Computed values

tetragonal HfTiSi<sub>2</sub>O<sub>8</sub> [I-4m2] by GGA-PBE → calculated smallest direct gap 2.806 eV
monoclinic TaNbO<sub>5</sub> [Pm] by r²SCAN → calculated smallest direct gap 2.924 eV